Calculated properties

formula & system & theory & P_min (q = 0), lowest principal value of the elastic dipole tensor P_ij (P > 0 for expansion) [eV] & intermediate eigenvalue of the elastic dipole tensor in charge state 0 (positive for lattice expansion) [eV] & maximum eigenvalue of the elastic dipole tensor P_ij for q = 0 (positive = expansive) [eV] \\
\hline
GaAs & arsenic monovacancy complexed with beryllium substituting for gallium, most stable geometry for each charge state & DD-r2SCAN & -16.6 & -6.2 & -3.0 \\